- orthorhombic RhCeAs in Pnma: DFT-r2SCAN average phonon frequency ⟨ω⟩ 128 1/cm, Debye temp. (from avg. phonon frequency) 245 K, width of the largest phonon bandgap 48 1/cm, zero-point energy (ZPE) 23.8 meV atom⁻¹, gravimetric heat capacity at constant volume (298 K) 0.226 kJ/(kg K)
- monoclinic LiNO2·H2O in P21/c: r2SCAN+rVV10 (remark: without LO-TO splitting) highest phonon wavenumber at q = 0 (without LO–TO splitting) 3445 1/cm
- tetragonal CdHgS2 in I-42d, at T = 300 K: r2SCAN+rVV10 intragranular κ_lat along the a axis (grain size 100 nm) 0.59 W m⁻¹ K⁻¹, phonon thermal conductivity in the b direction inside one 100 nm grain 0.59 W m⁻¹ K⁻¹, single-grain lattice thermal conductivity κl (c axis, 100 nm grain) 0.64 W m⁻¹ K⁻¹
- cubic ZnMg3O4 in Pm-3m, electrons as charge carriers: r2SCAN + SOC thermoelectric power at 900 K and a carrier density of 1e+18 cm⁻³ -484 μV K⁻¹, thermoelectric power at 900 K and a carrier density of 1e+19 cm⁻³ -289 μV K⁻¹, thermoelectric power at 900 K and a carrier density of 1e+20 cm⁻³ -118 μV K⁻¹